At the r2SCAN+rVV10 level, FeOCl·H2O in P-1 shows a heat of formation of -1.25 eV/atom. According to r2SCAN, La3MgBi5 in P63/mcm has a volume per atom of 30.8 Å3/atom. At the r2SCAN level, magnesium tetraphosphide (MgP4) in No. 92 shows an electronic contribution to the dielectric constant from r2SCAN of 9.15. According to r2SCAN+rVV10, Li5O8V3 in No. 22 has a heat of formation of -2.56 eV/atom. According to r2SCAN+D3, (H3O)SiH3F2 in R3 has a calculated bandgap energy of 5.65 eV. At the r2SCAN+rVV10 level, BrIPd in No. 14 shows a heat of formation of -0.31 eV/atom. According to HSE06, TlCdO2Cl in C2/m has a volume per atom of 18.1 Å3/atom. According to HSE06, AgF6HfNa in No. 174 has a calculated bandgap energy of 5.54 eV. According to r2SCAN, arsenopyrite-type RuSbTe has a theoretical density of 8.64 g/cc, an energy relative to competing phases of -37 meV/atom and a cohesive energy per atom of 4.08 eV/atom. As measured, it has a density of 8.87 g/cm³ (arsenopyrite type, 298 K, X-ray density). According to r2SCAN+rVV10, zinc thioindate (ZnIn2S4) in No. 122 has a heat of formation of -0.77 eV/atom. At the a test of r2SCAN's magnetic order (no splitting calculated) level, LiO6Re2 in No. 136 shows an average altermagnetic spin splitting (HSE06) of 0.000 eV. At the r2SCAN+rVV10 level, Ag2Cr3P2S10 in No. 5 shows a volume per atom of 20.6 Å3/atom. At the PBE level, PbSn2IF5 in Cm shows a total magnetic moment per atom of 0.00 μB/atom. According to r2SCAN+rVV10, MgMn4Se5 in No. 194 has a volume per atom of 19.7 Å3/atom. According to r2SCAN, TaTcW2 in No. 82 has a volume per atom of 16.0 Å3/atom. According to PBE, BCa2N5 in No. 166 has a theoretical density of 2.12 g/cc, an energy relative to competing phases of 21 meV/atom and a cohesive energy per atom of 5.29 eV/atom.